Task: estimate the r²SCAN result for Cu4Zn3Al2 in P-3m1, #164.
Answer: formation energy from the elements -0.14 eV per atom